At the r2SCAN level, the Li_i-Cd_Ga complex in wurtzite gallium(III) nitride (charge 0, atom: Li with 3 N at 1.95 to 1.97 Å, 5 Ga at 2.35 to 2.39 Å and 1 Cd at 2.40 Å, part of the defect) shows a ground-state q_Bader(Li) of 0.81 e.